DFT results

compound, symmetry, theory, remark, ΔE_f [eV/atom]
orthorhombic BaMnF4, Cmc21, PBEsol, not the ground state, -3.1
hexagonal Ti2Ge, P-62m, PBEsol, -, -0.7
orthorhombic Sr2SnO4, Fddd, MACE-MPA-0 (machine-learned potential), -, -2.5
cubic Ba2CaWO6, Fm-3m, r²SCAN+rVV10, -, -3.1